r2SCAN+rVV10 predicts that Bi2InTe4 (#166) has a DOS at the Fermi level of 0.47 per eV per atom.

r²SCAN gives AgTeO4 (#66) a modulus of the Ag atomic spin moment with SO coupling of 0.32 μ_B.

r2SCAN+U+rVV10 predicts that RbBiCrCl6 (#5) has an electron density-of-states effective mass of 2.8 m₀, an effective density of states at the conduction band edge at 300 K of 1.2e+20 cm^-3, an E(next same-spin CB) − E(lowest CB) of 0.94 eV, a separation between Ec↑ and Ec↓ of 0.95 eV, a valence-band hole effective mass of 13 m₀ and a hole DOS effective mass of 7.3 m₀.

r2SCAN+rVV10 shifted to the HSE06 gap predicts that Rb3Sm2AcTe6 (#12) has a n∞ of 2.42, an ion-clamped dielectric constant of 5.86, a n(589 nm) of 2.69, a Δn (long-wavelength limit) of 0.141, a birefringence value (Δn) at λ = 589 nm of 0.246 and a direct absorption edge (α = 1 μm⁻¹) of 2.74 eV.

r²SCAN predicts that WCo2Ni (#139) has a NN Co–Ni separation of 2.53 Å and a NN W–Co separation of 2.53 Å.

r2SCAN + SOC gives USb2S6 (C2/m) a r2SCAN Eg w/ SOC of 0.33 eV.

r²SCAN predicts that ScRh2Si3 (#139) has a formation enthalpy of -0.84 eV atom⁻¹.

r²SCAN predicts that Sr2BiScO6 (#14) has a calculated energy band gap of 2.66 eV.

r²SCAN predicts that Ti5TaIn2 (I4/mmm) has a Drude plasma frequency of 2.54 eV, an rms band velocity at the Fermi level of 2.46 ×10⁵ m/s, an electrical resistivity times electron MFP of 21.8 ×10⁻¹⁶ Ω m², a plasma frequency along the direction where it is lowest of 1.38 eV, a maximum plasma energy ħω_p of 2.95 eV and a ρ × λ (best axis) of 16.5 ×10⁻¹⁶ Ω m².

r2SCAN + SOC gives AgIn5Te4Se4 (#111) a r2SCAN Eg w/ SOC of 0.37 eV.

r²SCAN predicts that Y2NiCu3Ga4 (#115) has an absorptive part of the interband relative permittivity at 3 eV of 8.4 and an absorptive part of the interband relative permittivity at 5 eV of 8.2.

r²SCAN gives YNi3Al9 (#155) an EFG Vzz (Y) of -0.03 ×10²¹ V/m², an EFG Vzz (Ni) of 0.76 ×10²¹ V/m², a quadrupole asymmetry parameter for nickel of 0.32, a magnitude of the Ni quadrupole coupling constant of 2.97 MHz and a highest nuclear quadrupole resonance frequency of nickel of 1.51 MHz.

r2SCAN+rVV10 shifted to the HSE06 gap predicts that K2TaBr6 (#14) has a n∞ of 2.05, an ion-clamped dielectric constant of 4.22, a n(589 nm) of 1.86, a Δn (long-wavelength limit) of 0.063, a birefringence value (Δn) at λ = 589 nm of 0.052 and a direct absorption edge (α = 1 μm⁻¹) of 1.33 eV.

r2SCAN+rVV10 shifted to the HSE06 gap gives C14H23NO2 (#2) a refractive index at 53° from [001] at a wavelength of 589 nm of 1.63, a refractive index at 39° from [001] at a wavelength of 589 nm of 1.66 and a refractive index for 589 nm light polarised at an angle of 33° to the b-axis of 1.71.

HSE06 predicts that C6H8AgBrN2 (#14) has a calculated smallest direct gap of 3.74 eV and a calculated Eg (with SOC) of 3.72 eV.

HSE06 predicts that In2ZrI4Cl2 (#12) has a calculated energy band gap of 2.23 eV.

r²SCAN predicts that Sc2Ni3Pt3 (#47) has a NN Ni–Ni separation of 2.68 Å, a NN Ni–Pt separation of 2.68 Å, a NN Sc–Ni separation of 2.68 Å and a NN Sc–Pt separation of 2.69 Å.

r²SCAN gives Zr3Mn2Ga (P4/mmm) a magnetization M of 0.00 μB/atom.

r²SCAN predicts that Nb4Rh (#166) has an average Bader charge of Nb of 0.37 e and an average Bader charge of Rh of -1.50 e.

r2SCAN+rVV10 predicts that C32H16GeI2N8 (P-1) has a V/N of 11.4 A^3/atom.

r2SCAN+rVV10 predicts that C6H4BaN2O5 (P-1) has an average Bader charge of Ba of 1.70 e, an average Bader charge of C of 0.46 e, an average Bader charge of O of -0.87 e, an average Bader charge of N of -0.22 e and an average Bader charge of H of 0.09 e.

r2SCAN+rVV10 gives Mg2In2Bi3 (#2) a product of resistivity and electron mean free path along the least favourable axis of 73.1 ×10⁻¹⁶ Ω m².

r2SCAN shifted to the HSE06 gap + SOC gives Sr6BiAl(BO3)6 (#148) a direct absorption edge (α = 1 μm⁻¹) of 4.58 eV, a calculated energy difference ΔE (absorption onset minus band gap) of 0.06 eV, a direct absorption edge (α = 10 μm⁻¹) of 4.58 eV, a direct absorption coefficient at 589 nm of 0.00 per μm and a η_max of an ideal 0.5 μm thick solar cell (direct transitions only) of 0.0 %.

r²SCAN gives Y2Pd2Pt4P (#139) a DOS at the Fermi level of 0.43 per eV per atom.